## SnO2, O migration by the vacancy mechanism, rutile, charge +2
r2SCAN meta-GGA results
remark: not checked against measurements
single-hop diffusion barrier at the second-shortest hop distance of 2.92 Å: 1.37 eV

## ordered Hf$_{0.5}$Zr$_{0.5}$O$_2$ (No. 7), vacancy-H pair (V$_{\mathrm{Zr}}$–H$_{\mathrm{i}}$), long-range-ordered alloy
HSE06 hybrid DFT results
metastable transition level ε(2−/−) measured from the VBM: 1.98 eV
metastable transition level ε(2−/−) measured down from the CBM: 3.60 eV
metastable transition level ε(3−/2−) measured from the VBM: 1.38 eV
metastable transition level ε(3−/2−) measured down from the CBM: 4.20 eV

## Sc$_8$CoNi$_2$(001) slab (No. 12), terminated by half a layer of Sc over ScNi
r2SCAN meta-GGA results
E$_{vac}$ − E$_F$: 3.11 eV

## Ce3CI5 (P-1), (001) surface, ending in I over I and I, from the bulk band edges
r2SCAN meta-GGA results
electron affinity (EA): 3.87 eV